First-principles data

amorphous oxide of In and Ga in the atomic ratio 2:1, H atom (neighbours In at 1.89 Å (which has 5 O), In at 2.02 Å (5 O), In at 2.18 Å (5 O); nearest O at 2.53 and 2.58 Å) at an O vacancy holding one H (charge +1; as H on metal; the missing O was bonded to 3 In and 1 Ga; nearest metals In at 2.2 Å, In at 2.2 Å, In at 2.2 Å, Ga at 2.3 Å and Ga at 4.0 Å) | HSE06 on r2SCAN geometries (remark: such values missed their lab check, which had only other elements; a learned potential made the glass; the sign means little, as η is near 1) | ²H NMR quadrupolar coupling parameter C_Q: -0.036 MHz | EFG tensor asymmetry: 0.89
amorphous oxide of In and Zn in the atomic ratio 1:5, Zn atom (bonded to 4 O; 2.93 Å from the defect) at interstitial H (charge -1; as a hydroxyl; nearest metals Zn at 2.4 Å, Zn at 2.6 Å, Zn at 2.7 Å, Zn at 2.9 Å and Zn at 3.0 Å) | DFT (r2SCAN) (remark: such values missed their lab check; a learned potential made the glass; it may ionize in a larger cell; metals trap two of the electrons, and in HSE06 such forms are almost never as stable as charge +1) | ⁶⁷Zn quadrupole coupling constant (C_Q): -26.2 MHz | EFG tensor asymmetry: 0.47
CuCl(110), reaction Cu* + Cl* + H2O(g) → Cu vacancy + Cu(OH)(g) + HCl(g) at a top Cu atom (originally bonded to 3 Cl), 1.60 nm² cell | RPBE//r2SCAN+rVV10 (remark: r2SCAN+rVV10 missed its lab check on which materials etch; the whole slab distorted, so it may not be the real surface) | overall reaction energy per atom removed: 2.76 eV
InAl₃As₄ (No. 215), Be-on-In substitution, alloy with an ordered atomic arrangement | r2SCAN with HSE06 band edges + a hydrogenic model with r2SCAN's band mass (remark: this method missed its lab check) | transition level ε(0/-) measured from the VBM: 0.09 eV | transition level ε(0/-) measured down from the CBM: 2.06 eV
monoclinic HfO₂ (No. 14), complex of a Si-on-Hf substitution and an Y-on-Hf substitution, charge 0, spin 1/2, about C1 symmetry, nucleus: Hf with 7 O at 2.01 to 2.27 Å, 2.12 Å from the atom with the most spin | DD-PBE0 on HSE06 geometries (remark: a lower, rearranged state exists; the isotropic part lacks core polarization) | Hf-177 isotropic HFCC: -21.2 MHz | dipolar ¹⁷⁷Hf hyperfine coupling constant T (A∥ = a_iso + 2T): 0.78 MHz
reaction MoCp2* + H* → Mo(Cp)* + CpH* on Si-terminated Mo5Si3(110) | RPBE//rev-vdW-DF2 (remark: the saddle is only one stage's, and another may be higher; the barrier may be far too high, as the path may not begin at the reactant's lowest pose; DFT didn't follow the whole path; the saddle is mainly another motion than the bond's breaking) | barrier height from the separately adsorbed reactants: 2.08 eV
wurtzite InN (P63mc), Er on In's site, with the pure elements as reservoirs | r2SCAN with HSE06 band edges (remark: an unsure finite-size correction; the guest's 4f shell is frozen; not checked against measurements) | midgap formation energy: -3.17 eV | favoured charge state with the Fermi energy at the middle of the band gap: 0.00 e
HF-mediated aqueous cleavage of the Hf-O bond, doped/mixed HfO₂ cluster model Hf(OH)₃-OY(OH)₂(H₂O), with 3 extra explicit water molecules and 1 M etchant, route where the new group first attaches to the metal | ωB97M-V/C-PCM//B3LYP-D4 (remark: this method missed its lab check; a structure keeps a stray imaginary mode; includes the metal's uptake of water; the metal may hold too few waters; forms with a further bridge, which can be much lower, were left out) | relative Gibbs energy ΔG of the intermediate (bond uncleaved, incoming non-water group bound to the metal, 25 °C, separated reactants as zero): -206.3 kJ mol⁻¹